DFT results

delafossite palladium cobaltate (space group No. 166) | r²SCAN + Boltzmann transport with electron-phonon scattering (remark: this method missed its lab check) | phonon-limited resistivity at 295 K (along a): 3.18 μΩ cm | phonon-limited resistivity at 295 K (along c): 947 μΩ cm | phonon-limited resistivity at 295 K (from the conductivity's mean over directions): 4.76 μΩ cm | electron mean free path at 295 K, as ρλ over the phonon-limited resistivity: 48.3 nm
SrAg5 (space group P6/mmm) | PBEsol + Boltzmann transport (remark: the same calculation in r2SCAN missed its lab check) | phonon-limited resistivity at 295 K (along a): 8.80 μΩ cm | phonon-limited resistivity at 295 K (along c): 4.45 μΩ cm | phonon-limited resistivity at 295 K (averaged over directions): 6.64 μΩ cm
Pt2Al3 (space group No. 164) | RPBE + Boltzmann transport (remark: the same calculation in r2SCAN missed its lab check) | phonon-limited resistivity at 295 K (along a): 5.82 μΩ cm | phonon-limited resistivity at 295 K (along c): 10.4 μΩ cm | phonon-limited resistivity at 295 K (averaged over directions): 6.81 μΩ cm
YAg2In (space group No. 225) | RPBE + Boltzmann transport with electron-phonon scattering (remark: the same calculation in r2SCAN missed its lab check) | phonon-limited resistivity at 295 K: 22.5 μΩ cm | electron mean free path at 295 K, as ρλ over the phonon-limited resistivity: 7.29 nm
L21 Ni2ZnGe | PBEsol + Boltzmann transport with electron-phonon scattering (remark: the same calculation in r2SCAN missed its lab check) | phonon-limited resistivity at 295 K: 16.5 μΩ cm | electron mean free path at 295 K, as ρλ over the phonon-limited resistivity: 4.33 nm
LaPt (space group No. 63) | PBEsol + Boltzmann transport (remark: the same calculation in r2SCAN missed its lab check) | phonon-limited resistivity at 295 K (along a): 16.3 μΩ cm | phonon-limited resistivity at 295 K (along b): 21.6 μΩ cm | phonon-limited resistivity at 295 K (along c): 11.7 μΩ cm | phonon-limited resistivity at 295 K (averaged over directions): 15.5 μΩ cm
ZrTe (space group P-6m2) | r²SCAN + Boltzmann transport with electron-phonon scattering (remark: this method missed its lab check; its Fermi surface is small, so slight doping could change this greatly) | phonon-limited resistivity at 295 K (along a): 56.6 μΩ cm | phonon-limited resistivity at 295 K (along c): 25.4 μΩ cm | phonon-limited resistivity at 295 K (from the conductivity's mean over directions): 40.1 μΩ cm | electron mean free path at 295 K, as ρλ over the phonon-limited resistivity: 37.5 nm
nickel monosilicide (NiSi) (space group No. 59), cell setting with a < b < c | PBEsol + Boltzmann transport with electron-phonon scattering (remark: the same calculation in r2SCAN missed its lab check) | phonon-limited resistivity at 295 K (along a): 11.3 μΩ cm | phonon-limited resistivity at 295 K (along b): 10.9 μΩ cm | phonon-limited resistivity at 295 K (along c): 6.83 μΩ cm | phonon-limited resistivity at 295 K (from the conductivity's mean over directions): 9.18 μΩ cm | electron mean free path at 295 K, as ρλ over the phonon-limited resistivity: 14.0 nm
Li2IrGa (space group No. 216) | r²SCAN + Boltzmann transport with electron-phonon scattering (remark: this method missed its lab check) | phonon-limited resistivity at 295 K: 6.79 μΩ cm | electron mean free path at 295 K, as ρλ over the phonon-limited resistivity: 15.0 nm
MgNi2Sn (space group No. 225) | r²SCAN + spin-orbit coupling + Boltzmann transport (remark: the same calculation in r2SCAN missed its lab check) | phonon-limited resistivity at 295 K: 8.68 μΩ cm | phonon-limited resistivity at 373 K: 11.1 μΩ cm | phonon-limited resistivity at 673 K: 20.2 μΩ cm
WC-type niobium nitride | PBEsol + Boltzmann transport with electron-phonon scattering (remark: the same calculation in r2SCAN missed its lab check) | phonon-limited resistivity at 295 K (along a): 27.0 μΩ cm | phonon-limited resistivity at 295 K (along c): 37.7 μΩ cm | phonon-limited resistivity at 295 K (from the conductivity's mean over directions): 29.8 μΩ cm | electron mean free path at 295 K, as ρλ over the phonon-limited resistivity: 18.8 nm
LuPb3 (space group Pm-3m) | PBEsol + Boltzmann transport with electron-phonon scattering (remark: the same calculation in r2SCAN missed its lab check) | phonon-limited resistivity at 295 K: 25.9 μΩ cm | electron mean free path at 295 K, as ρλ over the phonon-limited resistivity: 3.81 nm
Au (space group Fm-3m) | r²SCAN + spin-orbit coupling + Boltzmann transport | phonon-limited resistivity at 295 K: 3.27 μΩ cm | phonon-limited resistivity at 373 K: 4.15 μΩ cm | phonon-limited resistivity at 673 K: 7.52 μΩ cm
MoSi2-type Ti2Zn | RPBE + Boltzmann transport with electron-phonon scattering (remark: the same calculation in r2SCAN missed its lab check) | phonon-limited resistivity at 295 K (along a): 51.1 μΩ cm | phonon-limited resistivity at 295 K (along c): 58.7 μΩ cm | phonon-limited resistivity at 295 K (from the conductivity's mean over directions): 53.4 μΩ cm | electron mean free path at 295 K, as ρλ over the phonon-limited resistivity: 1.99 nm
SrPd5 (space group No. 191) | r²SCAN + spin-orbit coupling + Boltzmann transport (remark: the same calculation in r2SCAN missed its lab check) | phonon-limited resistivity at 295 K (along a): 23.8 μΩ cm | phonon-limited resistivity at 295 K (along c): 17.8 μΩ cm | phonon-limited resistivity at 295 K (averaged over directions): 21.4 μΩ cm
D022 NbGa3 | PBEsol + Boltzmann transport with electron-phonon scattering (remark: the same calculation in r2SCAN missed its lab check) | phonon-limited resistivity at 295 K (along a): 23.8 μΩ cm | phonon-limited resistivity at 295 K (along c): 23.3 μΩ cm | phonon-limited resistivity at 295 K (from the conductivity's mean over directions): 23.7 μΩ cm | electron mean free path at 295 K, as ρλ over the phonon-limited resistivity: 19.8 nm
ScAu2 (space group I4/mmm) | PBEsol + Boltzmann transport with electron-phonon scattering (remark: the same calculation in r2SCAN missed its lab check) | phonon-limited resistivity at 295 K (along a): 9.00 μΩ cm | phonon-limited resistivity at 295 K (along c): 10.7 μΩ cm | phonon-limited resistivity at 295 K (from the conductivity's mean over directions): 9.52 μΩ cm | electron mean free path at 295 K, as ρλ over the phonon-limited resistivity: 16.7 nm
NiAs-type PtPb | PBEsol + Boltzmann transport with electron-phonon scattering (remark: the same calculation in r2SCAN missed its lab check) | phonon-limited resistivity at 295 K (along a): 13.1 μΩ cm | phonon-limited resistivity at 295 K (along c): 27.6 μΩ cm | phonon-limited resistivity at 295 K (from the conductivity's mean over directions): 15.8 μΩ cm | electron mean free path at 295 K, as ρλ over the phonon-limited resistivity: 6.18 nm
L12 TiRh3 | r²SCAN + Boltzmann transport (remark: this method missed its lab check) | phonon-limited resistivity at 295 K: 11.9 μΩ cm | phonon-limited resistivity at 373 K: 15.4 μΩ cm | phonon-limited resistivity at 673 K: 28.5 μΩ cm
CsCl-type AgZn | RPBE + Boltzmann transport with electron-phonon scattering (remark: the same calculation in r2SCAN missed its lab check) | phonon-limited resistivity at 295 K: 7.18 μΩ cm | electron mean free path at 295 K, as ρλ over the phonon-limited resistivity: 11.8 nm
B2 LiAg | PBEsol + Boltzmann transport with electron-phonon scattering (remark: the same calculation in r2SCAN missed its lab check) | phonon-limited resistivity at 295 K: 7.14 μΩ cm | electron mean free path at 295 K, as ρλ over the phonon-limited resistivity: 13.1 nm
MgNiGe (space group No. 62) | RPBE + Boltzmann transport (remark: the same calculation in r2SCAN missed its lab check) | phonon-limited resistivity at 295 K (along a): 32.9 μΩ cm | phonon-limited resistivity at 295 K (along b): 14.1 μΩ cm | phonon-limited resistivity at 295 K (along c): 19.3 μΩ cm | phonon-limited resistivity at 295 K (averaged over directions): 19.6 μΩ cm
B1 yttrium monosulfide | r²SCAN + spin-orbit coupling + Boltzmann transport (remark: the same calculation in r2SCAN missed its lab check; the mean free path is too short for Boltzmann transport to be reliable) | phonon-limited resistivity at 295 K: 23.7 μΩ cm | phonon-limited resistivity at 373 K: 30.3 μΩ cm | phonon-limited resistivity at 673 K: 54.6 μΩ cm
B2 ruthenium monosilicide | RPBE + Boltzmann transport (remark: the same calculation in r2SCAN missed its lab check) | phonon-limited resistivity at 295 K: 4.77 μΩ cm | phonon-limited resistivity at 373 K: 6.27 μΩ cm | phonon-limited resistivity at 673 K: 11.9 μΩ cm